Simulation summary

gaseous InF(NH2)2⁺ (doublet, cation of: diamidofluoroindium) was studied in ωB97X-D3(BJ), where its In-F internuclear distance equals 1.894 Å, its smallest indium–nitrogen internuclear separation (central atom to ligand) equals 1.950 Å, its max. central atom-ligand distance d(In-N) equals 2.255 Å, its minimum F-In-N angle equals 90 degrees, its maximum F-In-N angle equals 155 degrees and its angle subtended at In by two N atoms equals 114 degrees.
Within ωB97X-D3(BJ), the product complex of the gas-phase silylation InF3 + Si2H6 → In(SiH3)F2 + SiH3F (singlet) is found to have a distance between the In and F atoms whose bond is broken in the reaction of 2.35 Å, a Mayer bond order of the In–F bond broken in the reaction of 0.16, a Si–Si distance (breaking bond) of 5.40 Å, a breaking Si–Si bond order from Mayer analysis of 0.00, a distance between the In and Si atoms that become bonded in the reaction of 2.51 Å and a Mayer bond order for the indium–silicon bond established in the course of the reaction of 0.95.